[DFT-r2SCAN] GaHg2CuS4 in I-4, point defect In_Hg (site 1 of 2), 1 out of 8: calculated gap between filled and empty levels = 0.000 eV
[DFT-PBEsol] Ti2Ge, (10-10)-oriented film, thickness of about 12 Å, with substitution of the outermost Ti by Zr: work function = 3.60 eV
[DFT-r2SCAN] Ti2AgLi3K4S8 in P1: formation energy = -1.37 eV/atom
[DFT-PBEsol] (010)-oriented Ga5Co6Fe surface in Cmmm, 18.1 Å thick film (remark: doubtful): density of states within about 0.2 eV of the Fermi level = 0.529 states/eV per atom, spin polarisation near the Fermi level = 5.82 %